[PET-MAD-S 1.6+D3(BJ) (machine-learned potential)] ZrCaS3 [R32]: elastic stiffness coefficient c44 = 34.84 GPa
[SevenNet-0 (machine-learned potential)] Al2NiPt [I4/mmm]: elastic stiffness coefficient c44 = 39.47 GPa, Poisson's ratio from the Hill-averaged bulk and shear moduli = 0.433, isotropic aggregate V_P = 4.460 km/s, v_t (polycrystal) = 1.530 km/s, Debye temperature from elastic wave velocities = 217.9 K